Computed values

An In atom (bonded to 6 O and 1 H; to 6 O without the defect; 2.37 Å from the defect) at interstitial H (charge -1; as H on metal; nearest metals In at 1.8 Å, In at 2.1 Å, In at 2.4 Å, Zn at 3.0 Å and Zn at 3.1 Å) in indium zinc oxide (amorphous, 2 In per 1 Zn) was studied in HSE06 on r2SCAN geometries (remark: such values missed their lab check, which had only other elements; a learned potential made the glass; usually not the lowest form at this charge; the sign means little, as η is near 1), where its nuclear quadrupole interaction constant C_Q(¹¹⁵In) equals -156 MHz.
Within LAK on r2SCAN geometries, an In atom (bonded to 5 O; to 6 O without the defect; 2.47 Å from the defect) at an O vacancy holding two H (charge +2; as one H on metal and a hydroxyl; the missing O was bonded to 4 In; nearest metals In at 2.2 Å, In at 2.2 Å, In at 2.2 Å, In at 2.7 Å and In at 3.8 Å) in indium gallium oxide (amorphous, 3 In per 1 Ga) (remark: such values missed their lab check, which had only other elements; a learned potential made the glass) is found to have a nuclear quadrupole interaction constant C_Q(¹¹⁵In) of -211 MHz.
An In atom (bonded to 6 O at 2.10 to 2.38 Å) in a-In₂O₃ (defect-free, quenched sample 6) was studied in LAK on r2SCAN geometries (remark: such values missed their lab check, which had only other elements; a learned potential made the glass), where its nuclear quadrupole interaction constant C_Q(¹¹⁵In) equals -221 MHz.